Q: What does TPSS give for Al4PN2As in Amm2 (remark: doubtful: it includes the strain energy of another functional's geometry)?
A: The E_form is -0.7 eV per atom.

Task: estimate the r2SCAN result for a sheet of As4Se5S (remark: doubtful: it includes the strain energy of another functional's geometry).
Answer: ΔE_mix vs. isostructural 2D As₂S₃ and 2D As₂Se₃ 4.751 meV per atom